Calculated properties

Calculations on a 6-atom Al cluster on bare distorted cubic TaN(100) (most stable structure located, not reacted with the substrate) with RPBE (remark: the same calculation in r2SCAN+rVV10 missed its lab check; a larger cell may hold a lower, longer shape; a soft, vacancy-free slab, unlike the real crystal) yield an average adatom–adatom binding energy per atom of the cluster, isolated-adatom reference (positive = attractive) of 0.23 eV, a detachment energy of one atom to an isolated adatom of 0.42 eV, a formation energy per metal atom (reference: bulk metal) of 0.30 eV, a binding energy per atom relative to free atoms (positive = bound) of 2.85 eV, a fragmentation energy into adsorbed clusters of 4 and 2 atoms of 0.41 eV and a fragmentation energy into adsorbed clusters of 3 and 3 atoms of 0.34 eV.
Calculations on a 3-atom Mo cluster on chlorinated monoclinic HfO2(-111), with 2.3 terminal Cl and 6.9 bridging Cl per nm² (lowest form found, including any reaction with the surface) with DFT-PBEsol (remark: the same calculation in r2SCAN+rVV10 missed its lab check; it reacts with the surface, and a lower structure may well be missing; the program warned about an electronic state) yield an average adatom–adatom binding energy per atom of the cluster, isolated-adatom reference (positive = attractive) of 1.37 eV, a formation energy per metal atom (reference: bulk metal) of 2.90 eV and a binding energy per atom relative to free atoms (positive = bound) of 4.22 eV.
With HSE06+D3(BJ)//r²SCAN+rVV10, we obtain for Mn2 cluster adsorbed on monolayer WS₂ (most stable structure located, not reacted with the substrate) (remark: the same calculation in r2SCAN+rVV10 missed its lab check; rests on an intact structure that is metastable against reacting with the surface; its magnetic state differs between methods) an average adatom–adatom binding energy per atom of the cluster, isolated-adatom reference (positive = attractive) of 0.36 eV, a detachment energy of one atom to an isolated adatom of 0.72 eV and a binding energy per atom relative to free atoms (positive = bound) of 0.80 eV.
With RPBE, we obtain for 5-atom Sb cluster on clean W₂N(001) in the tetragonal β-Mo₂N structure type (most stable structure located, not reacted with the substrate) (remark: the same calculation in r2SCAN+rVV10 missed its lab check; the surface is metastable, as it has a lower form) an average adatom–adatom binding energy per atom of the cluster, isolated-adatom reference (positive = attractive) of -0.58 eV, a detachment energy of one atom to an isolated adatom of -0.40 eV, a binding energy per atom relative to free atoms (positive = bound) of 3.61 eV and a fragmentation energy into adsorbed clusters of 3 and 2 atoms of 1.44 eV.
With DFT-PBEsol, we obtain for a 2-atom W cluster on monolayer h-BN (lowest form found, unreacted with the surface) (remark: the same calculation in r2SCAN+rVV10 missed its lab check; the flat form isn't level) an average adatom–adatom binding energy per atom of the cluster, isolated-adatom reference (positive = attractive) of 2.76 eV, a detachment energy of one atom to an isolated adatom of 5.51 eV, a formation energy per metal atom (reference: bulk metal) of 6.07 eV and a binding energy per atom relative to free atoms (positive = bound) of 3.08 eV.
With r²SCAN+rVV10, we obtain for a 5-atom Ni cluster on bare β-Mo2N(001) (lowest form found, unreacted with the surface) (remark: this method missed its lab check; the slab's magnetism may be an artefact; the flat form isn't level) an average adatom–adatom binding energy per atom of the cluster, isolated-adatom reference (positive = attractive) of 0.18 eV, a detachment energy of one atom to an isolated adatom of 0.07 eV, a formation energy per metal atom (reference: bulk metal) of 0.62 eV and a binding energy per atom relative to free atoms (positive = bound) of 4.23 eV.
With r²SCAN+rVV10, we obtain for a supported Rh_3 cluster on bare α-MoO₃(010) (most stable structure located, not reacted with the substrate) (remark: this method missed its lab check) an average adatom–adatom binding energy per atom of the cluster, isolated-adatom reference (positive = attractive) of 0.25 eV, a formation energy per metal atom (reference: bulk metal) of 2.05 eV and a binding energy per atom relative to free atoms (positive = bound) of 3.74 eV.
Calculations on In6 cluster on freestanding monolayer MoS₂ with one in 16 top S atoms missing (most stable structure located, not reacted with the substrate) with r²SCAN+rVV10 (remark: this method missed its lab check; each separated part has a vacancy of its own; a larger cell may hold a lower, longer shape; the flat form isn't level) yield an average adatom–adatom binding energy per atom of the cluster, isolated-adatom reference (positive = attractive) of -0.39 eV, a detachment energy of one atom to an isolated adatom of -0.55 eV, a fragmentation energy into adsorbed clusters of 4 and 2 atoms of -0.92 eV and a fragmentation energy into adsorbed clusters of 3 and 3 atoms of -0.81 eV.
With rev-vdW-DF2, we obtain for a 6-atom Ru cluster on clean beta-phase Si₃N₄(0001) (most stable structure located, not reacted with the substrate) (remark: the same calculation in r2SCAN+rVV10 missed its lab check; the surface is metastable, as it has a lower form) an average adatom–adatom binding energy per atom of the cluster, isolated-adatom reference (positive = attractive) of 0.28 eV, a detachment energy of one atom to an isolated adatom of 0.21 eV, a formation energy per metal atom (reference: bulk metal) of 1.31 eV, a binding energy per atom relative to free atoms (positive = bound) of 5.85 eV, a fragmentation energy into adsorbed clusters of 4 and 2 atoms of -0.45 eV and a fragmentation energy into adsorbed clusters of 3 and 3 atoms of -1.26 eV.
Calculations on Ag_6 on graphene (most stable structure located, not reacted with the substrate) with r²SCAN+rVV10 (remark: this method missed its lab check) yield an average adatom–adatom binding energy per atom of the cluster, isolated-adatom reference (positive = attractive) of 1.48 eV, a formation energy per metal atom (reference: bulk metal) of 1.42 eV, a binding energy per atom relative to free atoms (positive = bound) of 1.75 eV, a fragmentation energy into adsorbed clusters of 4 and 2 atoms of 2.32 eV and a fragmentation energy into adsorbed clusters of 3 and 3 atoms of 2.81 eV.
With r²SCAN+rVV10, we obtain for Ti4 cluster on Ta(110) (most stable structure located, not reacted with the substrate) (remark: this method missed its lab check) an average adatom–adatom binding energy per atom of the cluster, isolated-adatom reference (positive = attractive) of 0.26 eV, a detachment energy of one atom to an isolated adatom of 0.40 eV, a formation energy per metal atom (reference: bulk metal) of 0.00 eV, a binding energy per atom relative to free atoms (positive = bound) of 4.88 eV and a fragmentation energy into adsorbed clusters of 2 and 2 atoms of 0.63 eV.
With rev-vdW-DF2, we obtain for Ir6 cluster adsorbed on monolayer WSe₂ (most stable structure located, not reacted with the substrate) (remark: the same calculation in r2SCAN+rVV10 missed its lab check; the program warned about an electronic state) an average adatom–adatom binding energy per atom of the cluster, isolated-adatom reference (positive = attractive) of 2.05 eV, a detachment energy of one atom to an isolated adatom of 3.01 eV, a formation energy per metal atom (reference: bulk metal) of 2.82 eV, a binding energy per atom relative to free atoms (positive = bound) of 4.89 eV and a fragmentation energy into adsorbed clusters of 3 and 3 atoms of 4.99 eV.